First-principles data

r2SCAN predicts that B at the Σ3 (112)[11̄0] symmetric tilt grain boundary of bcc Mo (1 solute atom per 0.73 nm²) (remark: this method missed its lab check) has a min E_seg vs. interstitial solute in bulk Mo (E_seg < 0: segregation favored) of -1.32 eV.